HSE run on tetragonal GeO2, Au-on-Ge substitution, charge 0, spin 1/2, about C2h symmetry, nucleus: Ge with 6 O at 1.82 to 1.93 Å, 2.94 Å from the atom with the most spin, mean of 2 alike (remark: the isotropic part lacks core polarization) finished: isotropic component of the germanium-73 hyperfine tensor = 6.47 MHz, ⁷³Ge axial hyperfine parameter b (defined by A∥ = a + 2b) = -0.15 MHz
r²SCAN on HSE06 geometries run on Ge, Ti at an interstitial site, at the measured lattice, charge +2, spin 1, about C3v symmetry, nucleus: Ge with 4 Ge at 2.44 to 2.45 Å, 5.02 Å from the atom with the most spin, mean of 3 alike (remark: a mean over unlike nuclei or directions; the isotropic part lacks core polarization) finished: isotropic component of the germanium-73 hyperfine tensor = -8.15 MHz, ⁷³Ge axial hyperfine parameter b (defined by A∥ = a + 2b) = -0.10 MHz